La2Ce4O11 (space group P21/c) | r2SCAN | ΔEf -3.71 eV atom⁻¹
BeAgNaSiS₄ (101) surface (space group I4̄) | r2SCAN | specific surface energy 0.42 J m⁻²
Sn₂OsCoNb₂ (space group I4̄2d) | PBEsol | magnetization M 0.00 μ_B/atom
SrZnO2 (space group Pnma) | HSE06 with spin-orbit coupling where it matters, at 300 K | HSE06 electron DOS mass 0.35 m₀
scheelite-type barium tungstate | r2SCAN | shear modulus 26 GPa | E 69 GPa
ZnMgSiO₄ (space group Imma), ion: Mn2+, site: Mg | r2SCAN+U, scaled to measurement | Mn²⁺ luminescence energy from r2SCAN+U 1.51 eV
ScAsO₃ (space group R3̄) | r2SCAN+rVV10 | exfoliation energy (E_exf) 14.4 meV Å⁻²
Zn₃Mg₄O₇ (space group Cmmm) | r2SCAN | shear modulus 107 GPa | E 267 GPa
PdZrLi (space group P4/nmm), interstitial H atom (Hᵢ) | r2SCAN | H–host binding energy for a single guest atom 0.88 eV | relaxation volume of one H interstitial 3.0 Å³ | change in total magnetic moment of the cell on adding one H atom 0.00 μB
Ga₅CoTm (112) surface (space group P4/mmm), no spin | r2SCAN | E_vac − EF 4.40 eV
PtCaO₃ (130) surface (space group Cmcm) | r2SCAN+rVV10 | IP 4.29 eV
Ta₂SiTe₂Se₂ (space group P2₁/c) | r2SCAN+rVV10 | ΔEf -0.60 eV atom⁻¹